DFT results

Compound  Symmetry  System  Functional  Result  measured
(111)-oriented CoGe2 surface  #225  no spin  DFT-r2SCAN  surface formation energy 0.99 J m-2  -
(010)-oriented YNa3Br6 surface  #14  -  DFT-r2SCAN  surface formation energy 0.19 J m-2  -
SbSe2  #36  -  r2SCAN+rVV10  elongation of the equilibrium morphology 1.33; nanoparticle formation energy (size 5 nm) -0.169 eV/atom  -
PdCu16Sr7O24  #25  -  r2SCAN+U  maximum local moment m_max 0.61 Bohr magnetons; net magnetization 0.00 T  -
H-LaBO3  P21/m  -  an estimate of Ce³⁺'s light (r2SCAN+U ΔSCF and a learned potential's force constants, scaled to measurement)  estimated photon energy of 5d → 4f emission from trivalent cerium 3.47 eV  -
La7Sc8ThO24  P-1  (10-2) surface  DFT-r2SCAN  surface formation energy 1.18 J m-2  -
VO  #59  -  DFT-r2SCAN  density 5.71 g/cm³; decomposition energy (negative if stable) 34 meV per atom; cohesive energy (E_coh) 5.97 eV/atom  VO (cubic, Fm-3m): cohesive energy = 6.1555 eV per atom (0 K); VO (cubic, defect NaCl type, Fm-3m): density = 5.76 g/cm³
(101)-oriented In2Cu2Pd3Ni surface  #69  no spin  DFT-r2SCAN  surface formation energy 1.45 J m-2  -
InAs  #136  -  r2SCAN+rVV10  net magnetic moment μ 0.00 μB per atom  -
Sn4NaK3O6  #146  -  DFT-HSE06  enthalpy of formation -1.40 eV/atom  -
Ba4Ti2O9  #129  -  r2SCAN+rVV10  elongation of the equilibrium morphology 1; relative area of the most exposed facet family in the Wulff construction 52 %  -
Ga5La3O12  #230  -  DFT-HSE06  calculated E_gap 4.77 eV  -
PtTeO3  #11  -  vdW-DF-cx  calculated direct band gap 1.25 eV  -
spinel Al2ZnS4  -  -  the study of doping limits (r2SCAN, against HSE06's band edges)  p-type dopability limit above the valence band edge 1.08 eV; n-type dopability limit below the conduction-band minimum (CBM) 0.35 eV  -
Nb2HgS4  #166  -  r2SCAN+rVV10  enthalpy of formation -1.05 eV/atom  -
Ba2SrO3  Immm  -  DFT-r2SCAN  density 5.71 g/cm³; decomposition energy (negative if stable) 21 meV per atom; cohesive energy (E_coh) 5.20 eV/atom  -
ZnGeN2  #115  -  r2SCANh  net magnetic moment μ 0.00 μB per atom  -
Cd2SiS4  #227  -  DFT-HSE06  calculated direct band gap 1.45 eV  -
(100)-oriented W2TaKTe3 surface  #11  -  r2SCAN+rVV10  surface formation energy 0.29 J m-2  -
NaLaTa2O7  Cmc21  -  DFT-r2SCAN  bulk modulus 137 GPa  -
(001)-oriented Al2In2PtPd7 surface  #25  -  RPBE  energy of oxygen adsorption with the revised Perdew–Burke–Ernzerhof (RPBE) functional 1.57 eV; ΔE_ads(CO) at the RPBE level -0.87 eV; O adsorption energy minus CO adsorption energy (RPBE) 2.45 eV  -
SrSn5As4  P2/m  -  DFT-r2SCAN  net magnetic moment μ 0.00 μB per atom  -
NaLa(CN2)2  I422  -  an estimate of Ce³⁺'s light (r2SCAN+U ΔSCF and a learned potential's force constants)  estimated Ce³⁺ Stokes shift 0.17 eV; estimated spectral width of each of the two luminescence bands of trivalent cerium at room temperature 168 meV  -
CuMg2  #180  -  DFT-r2SCAN  shear modulus of elasticity 31 GPa; Young's modulus of elasticity 80 GPa  -